Calculated properties

* amorphous phase of InGaZnO₄ (270 K/ps quench), O atom (bonded to 1 Ga and 2 Zn; 3.02 Å from the defect) at interstitial H (charge +1; as a hydroxyl; nearest metals Zn at 2.4 Å, Zn at 2.5 Å, Ga at 2.6 Å, In at 2.8 Å and Zn at 2.8 Å): LAK on r2SCAN geometries (remark: such values missed their lab check; a learned potential made the glass; includes a lasting rearrangement of the glass) electric quadrupole coupling constant C_Q of the O-17 nucleus 5.10 MHz